Computed values

cubic Sr2ZrMnO6 (space group Fm-3m, cubic) by r2SCAN (remark: not the ground state) -> B0 181 GPa
orthorhombic Ti2PtAl3 (space group Cmmm, orthorhombic) by PBEsol -> near-Fermi-level density of states (DOS, window half-width ≈ 0.4 eV) 0.647 states/eV per atom
tetragonal Co4Ni (space group I4/m, tetragonal) by PBEsol -> speed of sound (shear waves, polycrystal) 3.521 km/s, Debye temperature (elastic) 535.9 K
rhombohedral Mo2GaC(11-20) slab (space group R3m, rhombohedral), 6.0 Å thick layer by HSE06 (remark: doubtful: it includes the strain energy of another functional's geometry) -> surface energy γ 2.52 J/m2
Ni2BiSbO8 (space group Imm2) by HSE06 -> largest on-site spin moment 1.128 μB
rhombohedral Mg3VRh4 (space group R-3m, rhombohedral), Fe atom occupying a Rh lattice site (Fe(Rh)) (next to 7 Mg, 6 Rh and 1 V), 1 out of 16 by r2SCAN+rVV10 -> near-Fermi-level density of states (DOS, window half-width ≈ 0.4 eV) 0.460 states/eV per atom
rhombohedral Rb2KAu3Bi2 (space group R-3m, rhombohedral), Sn atom occupying a Bi lattice site (Sn(Bi)), 1 out of 8 by AM05 (remark: doubtful: it includes the strain energy of another functional's geometry) -> ΔE_sub 0.18 eV
cubic FrTlCl3 (space group Fm-3m, cubic) by r2SCAN+D4 -> cell volume per atom 34.7 A^3/atom
Pd5Al3 (space group Pbam), Ni substituting for Al (8-fold site), 1 in 12 by r2SCAN -> near-Fermi-level density of states (DOS, window half-width ≈ 0.4 eV) 0.282 states/eV per atom
orthorhombic SrMgSn(100) slab (space group Pnma, orthorhombic), 8.1 Å thick layer by SCAN+rVV10 (remark: doubtful: it includes the strain energy of another functional's geometry) -> surface energy γ 1.06 J/m2
Ga2SnI6 (space group R3), sheet, 4 layers by HSE06+D3 -> calculated direct band gap 2.745 eV, hole eff. mass (directional harmonic avg.) 9.296 m0
kermesite (Sb2OS2) (space group P-1), sheet, 1 layer by r2SCAN -> EA 3.31 eV
rhombohedral VRuCoSi3 (space group R3m, rhombohedral), Pt atom occupying a Ru lattice site (Pt(Ru)), 1 out of 4 by r2SCAN -> cell length a 3.856 Å, unit cell dimension c 19.66 Å, avg. dopant–NN distance (8 neighbors) 2.487 Å, atomic volume change ΔΩ/Ω0 0.730 %
InSiTe3, sheet by HSE06 -> valence band maximum below the vacuum level 5.71 eV
monoclinic PtV2Se6 (space group C2/m, monoclinic), neutral vacant Se site (Va(Se)) (next to 3 V), 27-atom host supercell by HSE06+D3(BJ) -> near-Fermi-level density of states (DOS, window half-width ≈ 0.4 eV) 0.079 states/eV per atom, spin polarisation in the vicinity of the Fermi level 68.92 %, M_tot per cell 8 μB, largest on-site spin moment 1.731 μB
Pd12In3Sb (space group P4/mmm) by r2SCAN -> near-Fermi-level density of states (DOS, window half-width ≈ 0.4 eV) 0.593 states/eV per atom
4H(b)-TaSe2, S atom occupying a Se lattice site (S(Se)) (site 2 of 2), 1 out of 32 by rVV10 (remark: doubtful: the cell isn't fully relaxed) -> near-Fermi-level density of states (DOS, window half-width ≈ 0.4 eV) 0.571 states/eV per atom
tetragonal In3NSb2(100) slab (space group I-4m2, tetragonal), 6.3 Å thick layer by HISS+SOC (remark: doubtful: it includes the strain energy of another functional's geometry) -> surface energy γ 0.46 J/m2
monoclinic MnC6N6H8O2 (space group C2/m, monoclinic), neutral vacant H site (Va(H)) (site 2 of 3), 46-atom host supercell by r2SCAN+rVV10 -> M_tot per cell 9 μB, largest on-site spin moment 4.377 μB
monoclinic ZrTiC (space group C2/m, monoclinic) by SOGGA -> formation energy per atom -0.67 eV/atom
rhombohedral InAl4As4Sb (space group R3m, rhombohedral), neutral native In interstitial (In(i)), 40-atom host supercell by r2SCAN -> largest displacement magnitude among host-lattice atoms 2.511 Å
hexagonal Ti4AuInC2(11-20) slab (space group P-6m2, hexagonal), 7.7 Å thick layer by HSE06 -> calculated band-gap energy 0.00 eV
monoclinic Mo4MgAl19 (space group C2, monoclinic), large pair separation by PBEsol -> near-Fermi-level density of states (DOS, window half-width ≈ 0.4 eV) 0.242 states/eV per atom, pair interaction energy E_int (negative values indicate attraction) 0.096 eV
BaLaTe2 (space group R3m), neutral Ba vacancy, 28-atom cell by HISS -> near-Fermi-level density of states (DOS, window half-width ≈ 0.4 eV) 0.432 states/eV per atom